{"formula": "MgZnO2", "sg": "P4/nmm", "case": "Ga substituting for Zn, 1 in 8", "xc": "DFT-r2SCAN", "cell parameter a [angstrom]": 3.011, "c lattice constant [angstrom]": 8.533, "mean dopant–neighbour distance over the 6 closest atoms [angstrom]": 2.052, "relative change in volume per atom [%]": 1.577}
{"formula": "In2GaAsSb2", "sg": "I-4m2", "case": "Zn substituting for In, 1 in 10", "xc": "DFT-r2SCAN", "remark": "doubtful", "substitution energy E_sub [eV]": 0.46}
{"formula": "La₂RhPt₃Si₄", "sg": "C222", "xc": "optPBE-vdW", "density of states within about 0.4 eV of the Fermi energy [states/eV per atom]": 0.523}
{"formula": "RbLaSe2", "sg": "R-3m", "case": "(11-20) surface, 17.6 Å film", "xc": "optB88-vdW", "computed band gap [eV]": 1.97}
{"formula": "Ca₃Pt₇Zn₂", "sg": "C2/m", "case": "neutral v_Zn, relative to the pure elements, supercell of 36 atoms", "xc": "DFT-PBEsol", "formation energy [eV]": 1.64}
{"formula": "Cu3Au-type PdCu₃", "case": "Co_Pd, on 1 of 8 sublattice sites", "xc": "DFT-r2SCAN", "density of states within about 0.4 eV of the Fermi energy [states/eV per atom]": 0.346, "spin polarization near the Fermi level [%]": -9.64, "maximum local spin moment [Bohr magnetons]": 1.924}
{"formula": "Y₅Sc₃P₈", "sg": "R3̄m", "xc": "DFT-PBEsol", "modulus of rigidity (Hill average) [GPa]": 62.01, "Hill-averaged Young's modulus [GPa]": 153.0, "elastic modulus C11 [GPa]": 173.8, "elastic modulus C12 [GPa]": 48.22, "elastic modulus C13 [GPa]": 64.98, "elastic modulus C33 [GPa]": 156.2}
{"formula": "SrMgAg", "sg": "P4/nmm", "xc": "DFT-r2SCAN", "density of states within about 0.2 eV of the Fermi energy [states/eV per atom]": 0.651}
{"formula": "Fe₃PtPd₃Ni₅", "sg": "Pm", "case": "neutral Ni_Pd (next to 4 Fe, 3 Ni, 3 Pd and 2 Pt), relative to the pure elements, supercell of 24 atoms", "xc": "r²SCAN+rVV10", "remark": "doubtful: it includes the strain energy of another functional's geometry", "formation energy [eV]": 0.12}
{"formula": "Zr₅Ti₃N₄", "sg": "Pmm2", "xc": "HISS", "density of states within about 0.4 eV of the Fermi energy [states/eV per atom]": 0.376}
{"formula": "ZrCo3B2", "sg": "P6/mmm", "case": "Ga substituting for B, 1 in 12", "xc": "DFT-PBEsol", "density of states within about 0.4 eV of the Fermi energy [states/eV per atom]": 0.546}
{"formula": "NiSe₂ (nickel diselenide)", "sg": "I4₁/amd", "xc": "DFT-PBEsol", "computed band gap [eV]": 0.00}